Computed values

L12 Rh₃Ti, uniaxial strain ∥ [111]: +3%
functional: HSE03
calculated bandgap energy: 0.00 eV
observed: unstrained Rh3Ti (Pm-3m): band gap 0 eV (a metal, no gap)

RhZr₄Ge (I422)
functional: HSE06
calculated bandgap energy: 0.00 eV

SnAuCu (R3̄m)
functional: HSE03
calculated bandgap energy: 0.00 eV

GaBrI2 (C2/m), at 3 GPa
functional: OFR2
calculated bandgap energy: 2.39 eV